Calculated properties

1. LaAuAl (space group Imm2), on the lattice of LaZnAl: LAK mean density of states in a window of roughly ±0.4 eV centred on E_F 0.540 states/eV per atom
2. AgInSb (space group Ima2): GGA-PBEsol (remark: doubtful: the k-mesh, or the interpolation on it, may be too coarse) mean density of states in a window of roughly ±0.4 eV centred on E_F 0.401 states/eV per atom